Calculated properties

Q: What does r2SCAN give for non-polar orthorhombic (Pbcn) HfO2 with In on 6.25% of the cation sites and compensating vacancies on 1.56% of the O sites (clamped to the polar phase's (001) plane at 0% biaxial strain, in its own lowest orientation, one quasi-random Hf30In2O63 cell) (remark: not checked against measurements)?
A: The smallest pseudocubic lattice constant is 5.040 angstrom, the median of the three pseudocubic lattice parameters is 5.248 angstrom and the maximum pseudocubic lattice parameter is 5.626 angstrom.

Task: estimate the ωB97M-V/SMD//B3LYP-D4 result for the first intermediate in the aqueous cleavage of the Si-Ge bond of Si(OH)3-GeH3 (a cluster model of SiGe) by F⁻ with NH4⁺ (3 further explicit waters, etchant at 1 mol/L, its parts already together, associative path; at this point: adduct).
Answer: bond order (Wiberg) of the Si–Ge linkage to the departing fragment 0.84, charge of the central Si in Knizia's intrinsic atomic orbital scheme 1.60 e, IAO charge on the leaving Ge 0.08 e and WBI of the newly formed Si–F bond 0.41

Task: estimate the harmonic transition-state theory on RPBE//rev-vdW-DF2 result for the reaction CH3OH* → CH2OH* + H* on Ru(0001) precovered with 1.9 chd per nm² (1.59 nm² cell, chd: 1,3-cyclohexadiene) (remark: the reactant is unbound in this method, so this means little).
Answer: log10(k_1/s⁻¹), forward step, T = 200 °C 2.8, log10(k_1/s⁻¹), forward step, T = 300 °C 4.4 and log10(k_1/s⁻¹), forward step, T = 400 °C 5.5

Task: estimate the r2SCAN+rVV10 result for the band of the rock of NH2 bonded to two Si (one mode per cell) at the reacting site after the step N-MoF5* + NH3 → N-MoF4(NH2)* + HF (earlier: MoF6 binds at N-H and loses F as HF; one surface proton had also moved) on β-Si3N4(0001) with 6.0 NH2 and 6.0 NH per nm² (1.5 nm² cell) (remark: such values missed their lab check in r2SCAN+rVV10; the product may have lower forms; less sure, as it couples to atoms that were held).
Answer: harmonic wavenumber 750 cm⁻¹

Q: What does transition-state theory on HSE06-D3(BJ)//r2SCAN+rVV10 give for the reaction NH3(g) + C2H5* → NH2* + C2H6(g) (exchange with a surface group; the molecule's H atom bonds to the surface group's C atom, and the rest of the molecule stays on the surface) at a surface In atom on otherwise clean (11-20)-oriented InN surface (a neighbouring N bears H, 1.40 nm² cell) (remark: not checked against measurements; the barrier may be largely the molecule's release from another site)?
A: The log10 of the rate in s⁻¹ per unoccupied site for gas-phase reactant at 1 Torr crossing the barrier at 550 °C is 1.2, the log10 of the rate in s⁻¹ per unoccupied site for gas-phase reactant at 1 Torr crossing the barrier at 700 °C is 1.4, the log₁₀ of the first-order rate constant for reaction from the adsorbed state, in s⁻¹, at 400 °C is 0.2, the log₁₀ of the first-order rate constant for reaction from the adsorbed state, in s⁻¹, at 550 °C is 2.6 and the log₁₀ of the first-order rate constant for reaction from the adsorbed state, in s⁻¹, at 700 °C is 4.3.

Task: estimate the PBEsol on r2SCAN geometries result for the recoil ejection of AlF from the surface of AlN(0001) with three F for every four top Al atoms (kick along the outward normal to the group AlF as a whole with ligands that it shared with its neighbours, which has 3 Al-N, 1 Al-F and 1 F-Al bonds to the surface and whose Al lies 1.69 Å below the highest atom, 1.00 nm² cell at 0 K) (remark: not checked against measurements).
Answer: energy cost of removing a neutral AlF group with both fragment and surface held rigid 11.54 eV

Task: estimate the PBEsol with a finer k-mesh on r2SCAN+rVV10 geometries result for (111)-oriented polar orthorhombic Hf0.5Zr0.5O2 (space group Pca2_1) between short-circuited (0001)-oriented ruthenium electrodes (6 cation planes thick, ordered alloy, hcp Ru strained to fit the film, abrupt single-domain model, polarization counted from cubic fluorite, with Nb in place of the metal of the electrode's first plane at its top interface, polarized away from the top interface) (remark: the same calculation in HSE06 missed its lab check).
Answer: electron injection barrier at the electrode from which the polarization points away 0.79 eV, φ_Bn at the interface where P points from the film into the electrode 1.72 eV, hole barrier Φ_h at the interface with negative bound polarization charge 3.24 eV and φ_Bp at the interface where P points from the film into the electrode 2.31 eV

Q: What does CCSD(T) with measured sublimation enthalpies and rev-vdW-DF2's formation energy of the solid give for the reaction Ti(N(CH3)2)3Cp(g) + 2 SiHCl3(g) + 8 H2(g) → TiSi2(s) + 3 HCN(g) + 8 CH4(g) + 6 HCl(g)?
A: The ΔH_rxn(298 K) is 2.01 eV.

Q: What does r2SCAN give for an O atom (bonded to 2 In and 1 Ga; 3.47 Å from the defect) at an O vacancy holding one H (charge -1; as H on metal; the missing O was bonded to 4 In; nearest metals In at 1.7 Å, In at 2.3 Å, In at 2.4 Å, In at 2.7 Å and In at 3.2 Å) in amorphous indium gallium oxide with an atomic In:Ga ratio of 3:1 (remark: not checked against measurements; a learned potential made the glass; it may ionize in a larger cell; metals trap two of the electrons, and in HSE06 such forms are almost never as stable as charge +1; without the cell's charged background, about 0.2 eV higher per unit of positive charge; with the core hole its sign may differ)?
A: The O 1s BE shift (initial state only) vs. mean O BE of the defect-free film is -0.30 eV and the defect-induced initial-state shift in the O 1s binding energy of the same atom is 0.01 eV.

Task: estimate the HSE06 on r2SCAN+rVV10 geometries result for AlN (wurtzite), Hf content 6.25% of cation sites, compensating cation vacancies 2.08% of cation sites ((0001) film at +2% biaxial strain, one quasi-random Al44Hf3N48 cell, lowest unconstrained path found for polarization reversal in 48 formula units).
Answer: computed bandgap energy (at the transition state) 3.7 eV

Q: What does HSE06 on HSE06+D3(BJ) geometries give for a Mo atom (bonded to 5 S at 2.36 to 2.37 Å; 2.4 Å from the defect's centre; 2.9 Å into the monolayer MoS2 from the other interface) at an S vacancy (charge +1; spin moment 1 μB; 1.5 Å into the monolayer MoS2 from the interface) in a stack of monolayer MoS2 capped with amorphous SiO2 (remark: one small model of the interface; includes a wider rearrangement of the stack; atoms move off their sites)?
A: The Mo IAO charge (ground state) is 0.42 e.

Q: What does RPBE//r2SCAN+rVV10 give for the reaction (O)2Si(SiCl3)Cl* + H2O → (O)2Si(SiCl3)(OH)* + HCl (co-reactant's ligand exchange; following O-H* + Si2Cl6 → O-Si(SiCl3)Cl2* + HCl and then O-H* + O-Si(SiCl3)Cl2* → (O)2Si(SiCl3)Cl* + HCl; the grafted Si is bonded to two O of the surface; SiCl3 = trichlorosilyl) on OH-covered a-SiO2 with 4.1 OH sites per nm² (1.45 nm² cell) (remark: not checked against measurements; one patch of a glass that a learned potential made)?
A: The energy of adsorption of the unreacted species (exothermic taken as negative) is -0.22 eV, the ΔE from infinitely separated reactants to infinitely separated products is -0.24 eV, the reaction energy from isolated reactants to adsorbed products (before desorption) is -0.35 eV and the desorption energy of the gas-phase product is 0.11 eV.

Q: What does LAK on r2SCAN geometries give for an In atom (bonded to 6 O; 3.46 Å from the defect) at interstitial H (charge -1; as a hydroxyl; nearest metals Ga at 2.3 Å, Ga at 2.5 Å, Ga at 2.5 Å, Ga at 2.9 Å and In at 3.3 Å) in amorphous mixed oxide of indium, gallium and zinc in the atomic proportions 1:4:1 (remark: such values missed their lab check, which had only other elements; a learned potential made the glass; metals trap two of the electrons, and in HSE06 such forms are almost never as stable as charge +1; includes a lasting rearrangement of the glass)?
A: The C_Q(¹¹⁵In) is 108 MHz.

Task: estimate the PBEsol on HSE06 geometries result for the cadmium-cadmium pair (Cd_In–Cd_In) in ZB InP (charge -1, spin 1/2, about C2v symmetry, nucleus: P with 3 In at 2.54 to 2.55 Å and 1 Cd at 2.58 Å, 4.14 Å from the atom with the most spin, mean of 2 alike) (remark: probably depends on the cell's size).
Answer: net unpaired spin inside the atomic Voronoi polyhedron 0.076 electrons

Task: estimate the r2SCAN+rVV10 result for a Cl atom (bonded to Si; one of 2 alike) of intact adsorbed SiMeCl3 on (2×2) phase of fcc-site O on Ir(111) at 1/4 ML coverage (coverage 0.98 per nm²) (remark: at best metastable, as a reacted form is lower).
Answer: bonded Cl–Si distance 2.04 angstrom and height relative to the topmost heavy atom of the surface before adsorption 4.6 angstrom

Task: estimate the LDA on r2SCAN+rVV10 geometries result for a free-standing ZrO2 slab (parent phase: polar orthorhombic Pca21, orientation: (011), cation layers: 8) (polar axis c, with 3 HCl taken up on each face per 38 Å² cell) (remark: not checked against measurements; includes the effect of the field from its faces' net charge; it may have no barrier to the lower form; only metastable).
Answer: surface excess energy per unit area relative to the parent crystal and gaseous HCl at 0 K, averaged over both sides -0.400 J m⁻² and energy above the monoclinic bulk (space group P21/c), with HCl referenced to the free molecule at 0 K -78.1 meV per cation

Q: What does HSE06 give for wurtzite ZnS with Mg on 16.7% of the cation sites (stress-free, one quasi-random Zn40Mg8S48 cell, single domain) (remark: not checked against measurements)?
A: The piezoelectric coefficient e33 is 0.24 C m⁻², the piezoelectric coefficient e31 is -0.16 C m⁻², the piezoelectric coefficient e15 is -0.12 C m⁻² and the piezoelectric modulus e31,f of a laterally clamped film is -0.24 C m⁻².

Q: What does optB86b-vdW give for the AbC BcA-stacked PtSSe/PtSe2 heterobilayer with PtSSe on top, ordered S-Pt-Se from the bottom (sites lettered from the bottom, anions in capitals, strained to a common lattice) (remark: not checked against measurements)?
A: The valence band maximum with respect to the top-surface vacuum level is -5.049 eV and the vacuum-aligned CBM (top-side vacuum reference) is -4.384 eV.

Q: What does RPBE on rescaled r2SCAN geometries give for an additional F atom in a-W4N (in one cell, at the most stable site, with nearby atoms W 2.08, W 2.10, W 2.24 Å away, without zero-point energy) (remark: not checked against measurements; the glass itself settled at a site, which makes this unsure; a most stable site has a host atom moved to another place, and a lower one may have been missed; a learned potential made the glass)?
A: The solution energy per atom at the most stable site relative to F2 gas is -1.53 eV.

Task: estimate the DD-r2SCAN result for N on O's site in HfZrO4 in Pc (on the O site with 2 Hf + 1 Zr neighbours at a mean 2.11 Å, net spin 1 μB at charge +2 and 0 μB at charge +1, in a metastable form at charge +2) (remark: such values missed their lab check).
Answer: spectral width of the emission at T = 0 K (e⁻ capture, initial q = +2) 0.57 eV

Task: estimate the r2SCAN result for a Ga atom (bonded to 4 O; 3.19 Å from the defect) at interstitial H (charge +1; as a hydroxyl; nearest metals Ga at 2.5 Å, Ga at 2.6 Å, In at 2.7 Å, Ga at 3.2 Å and Ga at 3.4 Å) in amorphous indium gallium oxide with an atomic In:Ga ratio of 1:5 (remark: such values missed their lab check; a learned potential made the glass; includes a lasting rearrangement of the glass).
Answer: C_Q(⁷¹Ga) -13.2 MHz and EFG tensor asymmetry 0.46

Q: What does r2SCAN give for an O atom (bonded to 4 In; to 3 In without the defect; 3.82 Å from the defect) at interstitial H (charge +1; as a hydroxyl; nearest metals Ga at 2.3 Å, Ga at 2.6 Å, In at 2.7 Å, Zn at 3.2 Å and In at 3.2 Å) in amorphous mixed oxide of indium, gallium and zinc in the atomic proportions 4:1:1 (remark: such values missed their lab check; a learned potential made the glass)?
A: The ¹⁷O quadrupole coupling constant (C_Q) is 2.81 MHz and the EFG tensor asymmetry is 0.55.

Task: estimate the r2SCAN+rVV10//rev-vdW-DF2 result for gaseous HfC14H28O5 in the saturated vapor over solid Hf2(acac)2(OiPr)6 (molecular crystal, space group P-1, 1 formula unit per primitive cell, hypothetical packing copied from the Zr analogue) (remark: the same calculation in rev-vdW-DF2 missed its lab check on differences between like compounds; melting and decomposition are ignored).
Answer: vapor mole fraction y_i at P_sat = 1 Torr 0.00029

Q: What does r2SCAN + T-matrix and Boltzmann transport give for an iron interstitial defect (Fe_i) in cubic BAs in F-43m (charge +1, 3 unpaired electrons, no free-carrier scattering) (remark: this method missed its lab check on dopants that give free carriers; leaves out scattering by the defect's spin or reorientation; rough, as its electronic state depends on the k-points)?
A: The defect density threshold for 10% suppression of κ_ph at room temperature is 3.9e+17 per cm³ and the defect density threshold for 50% suppression of κ_ph at room temperature is 4.1e+18 per cm³.

Q: What does r2SCAN+rVV10 give for one S atom on suspended monolayer h-BN containing a six-atom single-ring pore edged by 6 atoms, each terminated with one H (remark: barely checked against measurements; a lower state that displaces an atom of the sheet isn't counted)?
A: The energy released on binding the free atom at its most stable site is 1.09 eV and the relative stability vs an adatom on the pristine sheet at the deepest site (negative = more stable) is -0.34 eV.

Q: What does PBE0-D3(BJ) on r2SCAN+rVV10 geometries give for the reaction Si-O + HBr → Si-Br + H-O of one molecule with one Si-O bond in SiO2 glass with six Si atoms per OH group (represented by Si36O75H6) (at one 1.59 Å bond picked as typical, with the attacked Si bonded to 4 O, and the leaving O to 2 Si at an angle of 172° to the bond) (remark: barely checked against measurements; the glass is a bond-switching model; probably about 0.2 eV too low, to judge by coupled cluster on molecules; the attacked bond doesn't fully break)?
A: The transition-state energy relative to the gas-phase molecule and pristine glass is 1.61 eV and the activation barrier ΔE‡ referenced to the molecule's most stable precursor state at the bond is 1.13 eV.

Q: What does PBEsol on HSE06 geometries give for interstitial H (charge +1; 2.2 Å into the Si from the interface; nearest its centre are H at 0.0 Å, Si at 1.6 Å and Si at 1.8 Å) in a stack of Si3N4 on (001)-oriented Si (remark: atoms' shifts narrowly missed their lab check; one small model of the interface)?
A: The initial-state N 1s XPS shift produced by the defect at a single atomic site 3.7 Å from its center is 0.43 eV, the initial-state Si 2p XPS shift produced by the defect at a single atomic site 3.8 Å from its center is 0.30 eV, the initial-state N 1s XPS shift produced by the defect at a single atomic site 3.8 Å from its center is 0.35 eV and the initial-state Si 2p XPS shift produced by the defect at a single atomic site 3.9 Å from its center is 0.42 eV.

Task: estimate the r2SCAN on HSE06 geometries result for the manganese-phosphorus pair (Mn_Ga–P_N) in wurtzite GaN in P63mc (charge +1, spin 3/2, about Cs symmetry, nucleus: Mn with 3 N at 1.88 to 1.89 Å and 1 P at 2.21 Å, part of the defect and with the most spin).
Answer: net unpaired spin inside the atomic Voronoi polyhedron 2.909 electrons

Q: What does r2SCAN-D4/SMD//B3LYP-D4 give for the aqueous cleavage of the W-O bond of WO2(OH)-OWO2OH (a cluster model of WO3) by H3PO4 (1 further explicit water, etchant at 1 mol/L, a path on which the metal first binds the new group) (remark: this method missed its lab check; includes the metal's uptake of water; the metal may hold too few waters; forms with a further bridge, which can be much lower, were left out)?
A: The relative Gibbs energy of the pre-reactive complex (25 °C, separated reactants as zero) is -20.9 kJ mol⁻¹, the ΔG of TS1 for W-O bond formation at 25 °C with respect to the separate reactants is -19.3 kJ mol⁻¹, the G_rel of the 1st intermediate (intact bond, new metal-bound group other than H2O, T = 25 °C, referenced to separated reactants) is -38.7 kJ mol⁻¹, the G(TS2) − ΣG(isolated reactants) for the W–O bond-forming step at 25 °C is -19.3 kJ mol⁻¹, the Gibbs free energy of the second intermediate (bond intact, new non-water ligand on the metal) relative to the separated reactants at 25 °C is -24.8 kJ mol⁻¹ and the free energy of the third transition state (W-O bond breaking) with respect to the isolated reactants at 25 °C is -3.2 kJ mol⁻¹.

Q: What does optB86b-vdW on r2SCAN geometries give for tin replacing silicon (Sn_Si) in hexagonal NbSi2 in P6222 (rich limits set by the pure elements or spontaneous vacancies, ignoring other compounds) (remark: not checked against measurements)?
A: The Sn impurity formation energy in the Nb-rich limit, referenced to bulk Sn is 0.65 eV and the Sn impurity formation energy in the Si-rich limit, referenced to bulk Sn is 1.45 eV.

Q: What does LAK on r2SCAN geometries give for a Zn atom (bonded to 4 O; 3.01 Å from the defect) at an O vacancy holding one H (charge +1; as H on metal; the missing O was bonded to 2 Ga and 1 Zn; nearest metals Ga at 1.9 Å, Ga at 2.0 Å, Zn at 2.6 Å, Zn at 3.0 Å and Zn at 3.4 Å) in amorphous gallium zinc oxide with an atomic Ga:Zn ratio of 1:5 (remark: such values missed their lab check; a learned potential made the glass; the sign means little, as η is near 1)?
A: The nuclear quadrupole coupling constant C_Q of ⁶⁷Zn is -9.4 MHz.

Task: estimate the DD-PBE0 on HSE06 geometries result for the carbon-niobium pair (C_O–Nb_Hf) in monoclinic HfO2 (charge 0, spin 1/2, on the O site with 4 Hf at a mean 2.20 Å, about C1 symmetry, nucleus: Hf with 6 O at 2.03 to 2.28 Å and 1 C at 2.26 Å, 2.26 Å from the atom with the most spin) (remark: this charge is never the stable one).
Answer: net unpaired spin inside the atomic Voronoi polyhedron 0.022 electrons